DFT results

| formula | method | remark | result |
|---|---|---|---|
| the gas-phase ligand exchange Ti(N(CH3)2)3Cp + BH3 → TiH(N(CH3)2)2Cp + BH2N(CH3)2 | ωB97M-V//ωB97X-D3(BJ) | not checked against measurements | Δ_rH(298 K) -99.2 kJ mol⁻¹; free enthalpy of reaction Δ_rG at 100 °C and 1 bar -104.6 kJ mol⁻¹; free enthalpy of reaction Δ_rG at 200 °C and 1 bar -106.5 kJ mol⁻¹; free enthalpy of reaction Δ_rG at 300 °C and 1 bar -108.3 kJ mol⁻¹; free enthalpy of reaction Δ_rG at 400 °C and 1 bar -110.3 kJ mol⁻¹ |
| gas-phase formation of SiH3SiH2I and HI from SiH2I2 and SiH4 by silylation | r2SCAN-D4//ωB97X-D3(BJ) | not checked against measurements | Δ_rH(298 K) 71.6 kJ mol⁻¹ |
| gas-phase reaction Ta(OMe)5 + HF → TaF(OMe)4 + MeOH | ωB97M(2)//PBE0-D3(BJ) | not checked against measurements | ΔH_rxn at 298 K -42.2 kJ mol⁻¹ |
| the gas-phase protolysis TaCl5 + (CH3)3CNH2 → Ta((CH3)3CNH)Cl4 + HCl | ωB97M-V//ωB97X-D3(BJ) | this method missed its lab check on transition metals' reaction enthalpies | Δ_rH(298 K) 10.4 kJ mol⁻¹; free enthalpy of reaction Δ_rG at 100 °C and 1 bar 18.1 kJ mol⁻¹; free enthalpy of reaction Δ_rG at 200 °C and 1 bar 20.6 kJ mol⁻¹; free enthalpy of reaction Δ_rG at 300 °C and 1 bar 23.0 kJ mol⁻¹; free enthalpy of reaction Δ_rG at 400 °C and 1 bar 25.3 kJ mol⁻¹ |
| gas-phase reaction WBr5 + NH3 → WBr4(NH2) + HBr | PBE0-D3(BJ) | not checked against measurements; spin-orbit coupling is treated only roughly | ΔH_rxn at 298 K -5.5 kJ mol⁻¹; reaction entropy at 298 K and 1 bar 1 J/(mol K) |
| the gas-phase silylation MoOCl3 + SiHCl3 → MoO(SiCl3)Cl2 + HCl | PBE0-D3(BJ)//ωB97X-D3(BJ) | not checked against measurements | Δ_rH(298 K) 52.3 kJ mol⁻¹ |
| gas-phase formation of Zn(SiCl3)Cl and HCl from ZnCl2 and SiHCl3 by silylation | PBE0-D3(BJ)//ωB97X-D3(BJ) | not checked against measurements | Δ_rH(298 K) 80.8 kJ mol⁻¹ |
| gas-phase reaction CH2CHI → C2H2 + HI | optB88-vdW//PBE0-D3(BJ) | not checked against measurements | Δ_rH(298 K) 137.6 kJ mol⁻¹ |